Calculated properties

rev-vdW-DF2 predicts that the neutral point defect Te_i in MoW3Se7Te (space group P3m1) (periodic cell with 36 atoms) (remark: doubtful: the cells may differ in a second way, such as a distortion that only some of them made, so their differences needn't come from the stated change) has a maximum host-atom displacement of 1.866 angstrom.
PBE+D3(BJ) gives the neutral point defect V_S (site 1 of 2) in Hf2SSeTe2 (space group Cm) (24-atom supercell, referenced to the pure elements) an E_form of 4.60 eV.
WC predicts that a slab model of the (010) surface of gallium(III) selenide (ca. 12 Å thick) has a CBM depth below vacuum of 3.94 eV.
DFT-PBEsol predicts that the (110) surface of B33 ZrNi (space group Cmcm) (9.3 Å film) has a vacuum work function of 3.02 eV.
DFT-PBE gives PtMnSb (space group F-43m) a D(E) averaged from about 0.2 eV below to about 0.2 eV above E_F of 0.304 states/eV per atom, a Fermi-surface average of v_F of 7.070 10⁵ m/s, a spin polarisation of the electronic states near the Fermi level of 65.66 % and a maximum local spin moment of 3.875 Bohr magnetons. In experiments on it, the ordered moment is 4.02 μB (half-Heusler, for Mn, spin moment only, XMCD sum rules).
DFT (LDA) gives a (11-20)-oriented HgCdSSe surface (space group R3m) (film thickness 6.3 Å) a mean distance to the closest neighbouring atom of 2.489 angstrom, a geometric slab thickness excluding atomic radii of 4.614 angstrom and a shortest interatomic distance of 2.442 angstrom.
SevenNet-l3i5 (machine-learned potential) predicts that Y4NiPt3Sb4 (space group P-43m) has an incompressibility of 96 GPa.
PET-OMat-S (machine-learned potential) gives the point defect Bi_Sn in stannite-type CZTSe (1/4 substitution) a substitutional energy of 0.80 eV.